{"compound": "clean (111) surface of iridium", "system": "Cl atom (bonded to P; one of 3 alike) of intact adsorbed PCl3, coverage 0.98 per nm²", "method": "r2SCAN on r2SCAN+rVV10 geometries", "remark": "at best metastable, as a reacted form is lower", "atoms-in-molecules (AIM) charge on Cl in the ground state [e]": -0.54, "Cl Bader charge (core-hole state, incl. hole charge) [e]": 0.03, "adsorbate Bader electron gain in the core-hole state (overstates charge transfer)": 0.68}
{"compound": "pristine GaAs (110) facet", "system": "Cl atom (in Cl3Ti; bonded to Ti; one of 3 alike) of the adsorbed product of the step TiCl4 → TiCl3* + Cl*, coverage 0.74 per nm²", "method": "r2SCAN on r2SCAN+rVV10 geometries", "remark": "the product may have lower forms; less sure, as electrons probably drifted into a level that the hole pulls down", "Cl Bader charge (core-hole state, incl. hole charge) [e]": 0.04, "adsorbate Bader electron gain in the core-hole state (overstates charge transfer)": 0.36}
{"compound": "excess chlorine atom in a-Ti37Al27C36", "system": "in one cell, at the most stable site, with nearby atoms Al 2.30, Ti 2.41, Ti 2.57, Ti 2.71 Å away", "method": "r2SCAN", "remark": "a most stable site has a host atom moved to another place, and a lower one may have been missed; a learned potential made the glass", "AIM charge of Cl [e]": -0.94, "estimated chlorine partial volume v_Cl [Å^3]": 23.9, "displacement of the most displaced host atom (C) [angstrom]": 2.91}
{"compound": "clean (-111) face of HfO2 in the monoclinic phase", "system": "Cl atom (bonded to Si, and to Hf of the surface; Cl-Si 2.37 Å, Cl-surface Hf 2.70 Å; one of 2 alike) of intact adsorbed Si2Cl6, coverage 0.76 per nm²", "method": "r2SCAN on r2SCAN+rVV10 geometries", "remark": "at best metastable, as a reacted form is lower", "atoms-in-molecules (AIM) charge on Cl in the ground state [e]": -0.70, "Cl Bader charge (core-hole state, incl. hole charge) [e]": -0.01, "adsorbate Bader electron gain in the core-hole state (overstates charge transfer)": 0.18, "full span of initial-state Cl 2p3/2 XPS shifts within the set of like atoms (highest − lowest) [eV]": 0.46}
{"compound": "clean (-111) face of ZrO2 in the monoclinic phase", "system": "Cl atom (bonded to Cl, and to Zr of the surface) of intact adsorbed Cl2, coverage 0.75 per nm²", "method": "r2SCAN on r2SCAN+rVV10 geometries", "remark": "at best metastable, as a reacted form is lower; less sure, as electrons probably drifted into a level that the hole pulls down", "Cl Bader charge (core-hole state, incl. hole charge) [e]": 0.28, "adsorbate Bader electron gain in the core-hole state (overstates charge transfer)": 0.53}
{"compound": "β-Si3N4(0001) (6.0 NH2/nm², 6.0 NH/nm²)", "system": "Cl atom (in Cl2OV; bonded to V; one of 2 alike) of the adsorbed product of the step N-H* + VOCl3 → N-VOCl2* + HCl, coverage 0.67 per nm²", "method": "r2SCAN on r2SCAN+rVV10 geometries", "remark": "the product may have lower forms", "atoms-in-molecules (AIM) charge on Cl in the ground state [e]": -0.55}
{"compound": "pristine InP (110) facet", "system": "Cl atom (bonded to In of the surface) of the adsorbed product of the step TiCl4 → TiCl3* + Cl*, coverage 0.68 per nm²", "method": "r2SCAN on r2SCAN+rVV10 geometries", "remark": "the product may have lower forms", "atoms-in-molecules (AIM) charge on Cl in the ground state [e]": -0.62, "Cl Bader charge (core-hole state, incl. hole charge) [e]": 0.06, "adsorbate Bader electron gain in the core-hole state (overstates charge transfer)": 0.25}